We ran r2SCAN+U+rVV10 on ScCrCl6 (P-31c) and found that its density is 2.68 g/cm³ and its energy above competing phases is 10 meV/atom. When BiTeBr (P3m1) is measured, the density is 6.65 g/cm³ (experimental density). We ran r2SCAN+rVV10 on orthorhombic BiTeBr (Pmmn) and found that its density is 6.45 g/cm³, its energy above competing phases is 80 meV/atom and its cohesive energy is 2.65 eV/atom. We ran r2SCAN+rVV10 on monoclinic Y3Te2S2 (C2/m) and found that its density is 5.04 g/cm³, its energy above competing phases is 32 meV/atom, its cohesive energy is 5.48 eV/atom and its states at Fermi level is 0.26 per eV per atom. When cubic Ni3Al7 (Im-3m) is calculated with r2SCAN, the density is 4.22 g/cm³, the energy above competing phases is 34 meV/atom, the cohesive energy is 4.36 eV/atom and the states at Fermi level is 0.26 per eV per atom. We ran r2SCAN on monoclinic DyPt8P2 (C2/m) and found that its density is 16.64 g/cm³, its energy above competing phases is -5 meV/atom and its states at Fermi level is 0.40 per eV per atom. We ran PBEsol on hexagonal YRh2Si (P6_3/mmc) and found that its density is 8.27 g/cm³, its energy above competing phases is -13 meV/atom and its states at Fermi level is 0.34 per eV per atom. When orthorhombic HoMn2PN (Cmcm) is calculated with r2SCAN, the density is 7.72 g/cm³, the energy above competing phases is 15 meV/atom and the states at Fermi level is 0.42 per eV per atom. We ran r2SCAN on trigonal Ti4Al2CO (P-3m1) and found that its density is 4.25 g/cm³, its energy above competing phases is 55 meV/atom, its cohesive energy is 5.73 eV/atom and its states at Fermi level is 0.41 per eV per atom. We ran r2SCAN+U on monoclinic HfGeVO6 (P2/c) and found that its density is 7.35 g/cm³ and its energy above competing phases is 33 meV/atom. When η-carbide-type Zr4Pd2O is calculated with PBEsol, the density is 8.31 g/cm³, the energy above competing phases is 4 meV/atom and the states at Fermi level is 1.10 per eV per atom. We ran r2SCAN+rVV10 on monoclinic CaBi2 (C2/m) and found that its density is 7.94 g/cm³, its energy above competing phases is 143 meV/atom, its cohesive energy is 2.93 eV/atom and its states at Fermi level is 0.35 per eV per atom. We ran r2SCAN on Sc4Rh7As6 (Im-3m) and found that its density is 8.31 g/cm³, its energy above competing phases is -21 meV/atom, its cohesive energy is 5.23 eV/atom and its states at Fermi level is 0.40 per eV per atom. When tetragonal La4BiTe7 (P-4m2) is calculated with r2SCAN+rVV10, the density is 7.17 g/cm³, the energy above competing phases is 11 meV/atom, the cohesive energy is 4.68 eV/atom and the states at Fermi level is 0.18 per eV per atom. When tetragonal BeAl2SiN4 (I-42m) is calculated with r2SCAN, the density is 3.25 g/cm³, the energy above competing phases is 49 meV/atom and the cohesive energy is 5.82 eV/atom. We ran r2SCAN+rVV10 on cubic antiperovskite La3AlN and found that its density is 5.80 g/cm³, its energy above competing phases is -62 meV/atom, its cohesive energy is 5.14 eV/atom and its states at Fermi level is 0.46 per eV per atom. We ran r2SCAN on monoclinic Ba2Zn3Si (Cm) and found that its density is 5.31 g/cm³, its energy above competing phases is 52 meV/atom, its cohesive energy is 2.50 eV/atom and its states at Fermi level is 0.50 per eV per atom. We ran r2SCAN on trigonal Sc2HCl2 (P-3m1) and found that its density is 2.91 g/cm³, its energy above competing phases is 190 meV/atom, its cohesive energy is 4.01 eV/atom and its states at Fermi level is 0.63 per eV per atom. We ran optB86b-vdW on tetragonal Rb2GeBr2F4 (I4/mmm) and found that its density is 3.58 g/cm³ and its energy above competing phases is 39 meV/atom. We ran r2SCAN on tetragonal Hf2N (P4_2/mnm) and found that its density is 13.40 g/cm³, its energy above competing phases is 10 meV/atom, its cohesive energy is 7.25 eV/atom and its states at Fermi level is 0.40 per eV per atom. When orthorhombic NbVCr (Imma) is calculated with r2SCAN, the density is 7.51 g/cm³, the energy above competing phases is 23 meV/atom, the cohesive energy is 4.87 eV/atom and the states at Fermi level is 0.45 per eV per atom. Experiment gives Hg3HfSe2Cl6 (monoclinic) a density of 5.88 g/cm³ (calculated from X-ray cell). When Hg3HfSe2Cl6 (P21/c) is calculated with r2SCAN+rVV10, the density is 5.94 g/cm³, the energy above competing phases is -37 meV/atom and the cohesive energy is 3.13 eV/atom. We ran r2SCAN+U+rVV10 on brownmillerite Sr2Fe2O5 (Ima2) and found that its density is 5.03 g/cm³ and its energy above competing phases is -17 meV/atom. We ran r2SCAN on rhombohedral Li8Mg (R-3) and found that its density is 0.71 g/cm³, its energy above competing phases is 3 meV/atom, its cohesive energy is 1.60 eV/atom and its states at Fermi level is 0.50 per eV per atom. In the lab, PdSe2 (distorted pyrite-type orthorhombic, Pbca) shows a density of 6.77 g/cm³. We ran r2SCAN on monoclinic PdSe2 and found that its density is 6.96 g/cm³, its energy above competing phases is -36 meV/atom and its cohesive energy is 3.37 eV/atom. When trigonal CaBe2As2 (P-3m1) is calculated with r2SCAN, the density is 3.92 g/cm³, the energy above competing phases is -105 meV/atom and the cohesive energy is 3.84 eV/atom. We ran r2SCAN+rVV10 on SrZnSe2 (P-4m2) and found that its density is 4.22 g/cm³, its energy above competing phases is 327 meV/atom and its cohesive energy is 3.54 eV/atom. We ran r2SCAN on orthorhombic Mo3Mn3B4 (Amm2) and found that its density is 8.02 g/cm³, its energy above competing phases is 25 meV/atom, its cohesive energy is 5.58 eV/atom and its states at Fermi level is 0.31 per eV per atom. We ran r2SCAN+D4 on rhombohedral Ta4Nb3 (R-3m) and found that its density is 13.25 g/cm³, its energy above competing phases is 8 meV/atom and its states at Fermi level is 1.26 per eV per atom. We ran r2SCAN on tetragonal RuZn3 (I4/mmm) (nonmagnetic calculation) and found that its density is 9.17 g/cm³, its cohesive energy is 2.83 eV/atom and its states at Fermi level is 0.439 per eV per atom. We ran r2SCAN on C15 CaNi2 and found that its density is 5.80 g/cm³, its energy above competing phases is -4 meV/atom, its cohesive energy is 3.92 eV/atom and its states at Fermi level is 0.74 per eV per atom. When In2GeTe6 (C2/c) is calculated with r2SCAN+rVV10, the density is 5.23 g/cm³, the energy above competing phases is 119 meV/atom and the cohesive energy is 2.86 eV/atom. We ran rev-vdW-DF2 on Bi2OSe2 (P4/nmm) and found that its density is 8.08 g/cm³ and its energy above competing phases is 36 meV/atom.